Simulation summary

Compound, Space group, System, Theory, Remark, Result
HCO(ads) on PhEt/Mo(110) (PhEt coverage 1.7 nm⁻²), -, "1.75 nm² cell, PhEt: ethylbenzene", RPBE//rev-vdW-DF2, the same calculation in rev-vdW-DF2 missed its lab check on clean surfaces; the search may have missed a lower arrangement of the layer; the clean surface's cell may differ in width, adsorption energy difference from the bare surface (positive if weaker) 0.08 eV
the gas-phase ion-pair formation e⁻ + HfCpMe2 → HfCpMe⁺ + CH3⁻ + e⁻, -, -, ωB97M-V//ωB97X-D3(BJ), not checked against measurements, 0 K thermochemical limit for the reaction 9.13 eV
RuAl (ruthenium aluminide), "Pm-3m, #221", "V_Al–Ar complex, Ar next to 7 Al and 7 Ru, one Ru atom moved from its own site to a site of Al, including the vacancy's formation, Ar taken from Ar gas, removed Al referred to the pure element", RPBE on rescaled r2SCAN geometries, not checked against measurements, solution energy without ZPE correction 9.60 eV; heat of solution with the ZPE correction calculated in r2SCAN 9.63 eV
an isolated pair of neutral La and Ir atoms, -, "lowest electronic state found, spin-unrestricted", scalar-relativistic r2SCAN, -, ⟨S²⟩ at 0.9 Å 0.00; ⟨S²⟩ at 1 Å 0.00; ⟨S²⟩ at 1.1 Å 0.00; ⟨S²⟩ at 1.2 Å 0.00; ⟨S²⟩ at 1.3 Å 0.00; ⟨S²⟩ at 1.4 Å 0.00
amorphous HfO2 with 6.7 OH per nm², -, "reaction O-H* + Hf(NMe2)4 → O-Hf(NMe2)3* + HNMe2 (Hf(NMe2)4 = tetrakis(dimethylamido)hafnium) at a full inhibitor layer of trichloro(propyl)silane (bound by Si(nPr)Cl3 + H* → SiC3H7Cl2* + HCl; 2.5 per nm²), 1.19 nm² cell", rev-vdW-DF2//r2SCAN+rVV10, "not checked against measurements; a surface atom is drawn up, over an unknown barrier; one patch of a glass that a learned potential made; other bonds change too; the separated products may be too high", energy of the separated products relative to the separated reactants -1.15 eV
substitutional Pt at a site 3.7 Å below the Cu(110) surface, -, -, rev-vdW-DF2, -, height of Pt relative to the top atomic plane of the clean surface -3.72 Å; off-site relaxation distance of platinum 0.02 Å; Pt–Cu nearest-neighbour distance 2.58 Å; Bader charge of the platinum atom -0.63 e; maximum atomic displacement d_max in the host 0.07 Å
gaseous CF2, -, name: difluorocarbene, r2SCAN-D4//ωB97X-D3(BJ), this method's mean absolute error is over its lab check's limit, IP_vert 11.82 eV; EA (adiabatic) 0.43 eV
Heusler MgNi2Sn, -, r2SCAN structure, r2SCAN + spin-orbit coupling, -, G/A (ballistic) across (001) 0.899 ×10¹⁵ S/m²; G/A (ballistic) across (110) 0.909 ×10¹⁵ S/m²; G/A (ballistic) across (111) 0.930 ×10¹⁵ S/m²